Simulation summary

Calculations on wurtzite BeTe (ε_[112̄0] = +1.5%, uniaxial) with LDA yield an energy difference ΔE with respect to the unstrained lattice of 1.499 meV atom⁻¹ and an axial stress under uniaxial loading (tensile positive) of 1.637 GPa.

Calculations on orthorhombic MoPtNiAl₃ (Amm2) with PBEsol yield a DOS near EF (about ±0.2 eV) of 0.686 states/eV per atom.